DFT results

| Crystal | Space group | System | Method | ΔE_sub [eV] |
|---|---|---|---|---|
| orthorhombic InAlN2 | Pmc2_1, #26 | germanium-on-indium substitution (Ge_In), ε_biaxial = +0.8%, strain plane (001) in the ordered-cell basis, doping level 1/8 | PET-OMat-S+D3(BJ) (machine-learned potential) | 0.20 |